Calculated properties

* RbTlRhF6 [P312]: r2SCAN meta-GGA effective hole mass parallel to the ab plane 17 mₑ
* tetragonal Ag1 Ga5 S8 [P-42m]: r2SCAN + spin-orbit coupling valence-band spin splitting 0.00 meV, conduction band spin-splitting energy 0.00 meV
* triclinic Ba1 C2 O4 [P-1]: r2SCAN meta-GGA ⟨V_Bader⟩(Ba) 24.7 Å^3, ⟨V_Bader⟩(C) 5.2 Å^3, ⟨V_Bader⟩(O) 16.3 Å^3
* tetragonal Br6 Se1 Sr4 [P42/nmc]: r2SCAN+rVV10 number of electrons in occupied 4p states per Se atom 5.5, barycentre of the filled part of the Se 4p band referenced to the valence band edge Ev -0.10 eV, number of electrons in occupied 4p states per Br atom 5.8, barycentre of the filled part of the Br 4p band referenced to the valence band edge Ev -1.97 eV
* orthorhombic Co1 Cs2 O4 Zn1 [Fddd]: HSE06 hybrid DFT size of the largest magnetic moment inside any cobalt atomic sphere 3.05 Bohr magnetons, size of the largest magnetic moment inside any oxygen atomic sphere 0.38 Bohr magnetons
* Ta3VS6 [P6322]: r2SCAN meta-GGA bulk modulus B 102 GPa
* MgCd2Cl6 [C2/m]: r2SCAN meta-GGA electronic band gap at the r2SCAN level without SOC 4.47 eV
* monoclinic C5H9N5S [P21/c]: r2SCAN+rVV10 number of electrons in occupied 3p states per S atom 3.9, barycentre of the filled part of the S 3p band referenced to the valence band edge Ev -2.99 eV
* orthorhombic Cr2Mo3O12 [Pbcn]: r2SCAN+U number of electrons in occupied 3d states per Cr atom 4.0, barycentre of the filled part of the Cr 3d band referenced to the valence band edge Ev -2.14 eV, number of electrons in occupied 4d states per Mo atom 3.4, barycentre of the filled part of the Mo 4d band referenced to the valence band edge Ev -4.57 eV, number of electrons in occupied 2p states per O atom 4.8, barycentre of the filled part of the O 2p band referenced to the valence band edge Ev -3.01 eV
* tetragonal Bi1 Li1 O1 Sr2 [P4/mmm]: r2SCAN shifted to the HSE06 gap refractive index perpendicular to the c axis at 589 nm 3.30, nc(589 nm) 3.00
* orthorhombic Ba1 La1 Mn1 Se4 [Cmcm]: r2SCAN+rVV10 total magnetic moment per atom 0.57 Bohr magnetons per atom
* rhombohedral Ag2 Cl6 K1 La1 [R3]: r2SCAN+rVV10 minimum Ag–Cl interatomic distance 2.69 Å, minimum La–Cl interatomic distance 2.80 Å, minimum K–Cl interatomic distance 3.02 Å
* orthorhombic Ho2 Ni2 Pb1 [Cmmm]: r2SCAN meta-GGA hyperbolic window width 0.00 eV, avg. Im ε_inter for λ from 800 to 2500 nm 30
* G-phase Hf6Co16Ge7: r2SCAN meta-GGA bulk modulus B 187 GPa
* tetragonal Tl1 Zr1 [P4/mmm]: r2SCAN meta-GGA L* 75, a* 0.00, CIELAB b* (+ yellow, − blue) -2, CIE 1976 a,b chroma 2
* rhombohedral Al2 Au1 Ba1 [R-3m]: r2SCAN meta-GGA DOS at EF 0.43 per eV per atom